First-principles data

PBEsol gives orthorhombic MgZn3STeSe2 [Pmm2] a bulk modulus of 58 GPa.

SevenNet-0 (machine-learned potential) predicts that monoclinic CsRbAlInO4 [P2/m] has a bulk modulus of 92 GPa.

PET-OMAD-S (machine-learned potential) gives hexagonal Mo2AuC [P63/mmc] a bulk modulus of 228 GPa.

PBEsol gives Ag2GaBSe4 [I-4] a bulk modulus of 70 GPa.

PBEsol predicts that rhombohedral In5As3Sb2 [R3m] has a bulk modulus of 49 GPa.

PET-OMat-S+D3(BJ) (machine-learned potential) predicts that Al2BAs2Sb [Imm2] has a bulk modulus of 80 GPa.

MACE-MPA-0 (machine-learned potential) gives monoclinic CaMg2Y3Te3Se3 [Cm] a bulk modulus of 53 GPa.

PBEsol gives monoclinic Cd4SSeTe2 [Cm] a bulk modulus of 47 GPa.